First-principles data

## GaN (gallium nitride), Rh substitutional on Ga (Rh(Ga)), charge +1, spin 1/2, about C1 symmetry, nucleus: Ga with 4 N at 1.93 to 1.98 Å, 3.25 Å from the atom with the most spin
r2SCAN on HSE06 geometries results
quadrupole coupling eQVzz/h of ⁶⁹Ga: 12.2 MHz
net spin on the atom (in its Voronoi cell): 0.008 electrons

## monoclinic gallium oxide, complex formed by a Li substitutional on Ga and a C substitutional on O (Li(Ga)–C(O)), charge +1, spin 1/2, on the Ga site with 6 O at a mean 2.00 Å and the O site with 4 Ga at a mean 2.01 Å, about Cs symmetry, nucleus: Ga with 3 O at 1.83 to 1.84 Å and 1 C at 2.01 Å, 2.01 Å from the atom with the most spin
HSE results
remark: this charge is never the stable one
quadrupole coupling eQVzz/h of ⁶⁹Ga: -24.1 MHz
field-gradient asymmetry η: 0.09
net spin on the atom (in its Voronoi cell): 0.035 electrons
net s spin on the atom (in its PAW sphere): 0.020 electrons
net p spin on the atom (in its PAW sphere): 0.020 electrons
net d spin on the atom (in its PAW sphere): 0.007 electrons

## 4H-silicon carbide in P63mc, complex formed by a Ga substitutional on Si and a B substitutional on Si (Ga(Si)–B(Si)), 4H polytype, charge -1, spin 1/2, on the hexagonal site of Si and the hexagonal site of Si, about C1 symmetry, nucleus: Ga with 4 C at 1.98 to 2.15 Å, part of the defect, 2.15 Å from the atom with the most spin
HSE results
quadrupole coupling eQVzz/h of ⁶⁹Ga: 48.5 MHz
field-gradient asymmetry η: 0.12
net spin on the atom (in its Voronoi cell): 0.066 electrons
net s spin on the atom (in its PAW sphere): -0.005 electrons
net p spin on the atom (in its PAW sphere): 0.059 electrons
net d spin on the atom (in its PAW sphere): 0.015 electrons

## MgO (magnesium oxide), complex formed by a Ti substitutional on Mg and a Ga substitutional on Mg (Ti(Mg)–Ga(Mg)), charge -1, spin 1, about C2v symmetry, nucleus: Ga with 6 O at 2.18 to 2.43 Å, part of the defect, 2.74 Å from the atom with the most spin
DD-PBE0 on HSE06 geometries results
quadrupole coupling eQVzz/h of ⁶⁹Ga: -16.8 MHz
net spin on the atom (in its Voronoi cell): -0.005 electrons

## α-quartz SiO2 in P3221, Ga on Si's site next to Sn on Si's site, charge 0, spin 1/2, about C1 symmetry, nucleus: Ga with 4 O at 1.75 to 1.98 Å, part of the defect, 1.98 Å from the atom with the most spin
r2SCAN on HSE06 geometries results
quadrupole coupling eQVzz/h of ⁶⁹Ga: 60.8 MHz
net spin on the atom (in its Voronoi cell): -0.011 electrons